DFT results

crystal & space group & system & method & remark & result \\
\hline
AlScN$_{2}$ & P4/nmm & (100) surface, thickness t = 12.3 Å & hybrid DFT (HSE06) & - & ionization potential 4.44 eV \\
tetragonal AlPt$_{3}$ & P4/mbm & point defect Zn$_{Al}$, doped with 25% zinc & r2SCAN+SOC & - & near-Fermi-level density of states (DOS, window half-width ≈ 0.4 eV) 0.583 states/eV per atom \\
NiMnCu$_{4}$Ge$_{2}$S$_{8}$ & Amm2 & - & MACE-MPA-0 (machine-learned potential) & - & G$_{VRH}$ 26.75 GPa; isotropic Young's modulus in the Voigt–Reuss–Hill (VRH) scheme 71.55 GPa; largest normal-mode wavenumber at the simulation cell's Brillouin-zone center 331.1 cm-1; alloy formation enthalpy from the I$\bar{4}$2m parent compounds Cu$_{2}$MnGeS$_{4}$ and Cu$_{2}$NiGeS$_{4}$ 3.600 meV per atom; polycrystalline Poisson's ratio ν (Hill average) 0.338; polycrystalline longitudinal elastic wave velocity v$_{l}$ 5.043 km/s \\
PtPdSi4 & R-3m & (11-20) surface, 8.2 Å film & DFT (r2SCAN) & - & surface energy 0.89 J m-2 \\
RhRuHf$_{2}$ & Fm$\bar{3}$m & point defect Ag$_{Rh}$, sublattice concentration 1/8 & AM05 & doubtful: it includes the strain energy of another functional's geometry & substitutional energy 1.93 eV \\
Sc$_{4}$Ge$_{2}$O & I4/mmm & point defect Sb$_{Ge}$, sublattice concentration 1/10 & vdW-DF-cx & doubtful: it includes the strain energy of another functional's geometry & substitutional energy -0.09 eV \\
Sn$_{3}$S$_{3}$Se$_{2}$Te & Cm & - & HSE12s+SOC & - & calculated direct gap E$_{g}$,dir 0.734 eV \\
post-perovskite IrCaO$_{3}$ & - & - & optB88-vdW & doubtful & enthalpy of formation -2.08 eV atom⁻¹ \\